First-principles data

We ran DFT (PBEsol) on MnFeNi6 (space group P4/mmm) (-2.25% biaxial strain in the (110) plane) and found that its relative change in the (110) interplanar spacing is 1.678 %.
When Ca₃Ag₃AsP₂ (space group P6̄2m, hexagonal) (P6̄2m-ordered, unlike-pair fraction 44%) is calculated with PET-OMat-S (machine-learned potential), the atomic volume is 20.8 Å3/atom.